DFT results

Calculations on the lanthanum platinum silicide La2PtSi2 [C2/m, monoclinic] with the RPA on formation and cohesion (on PBEsol's orbitals) yield a RPA energy of formation ΔEf of -0.95 eV per atom.
Calculations on cobalt(II) metavanadate [C2, monoclinic] with DFT (r2SCAN) yield a calculated Eg of 1.37 eV.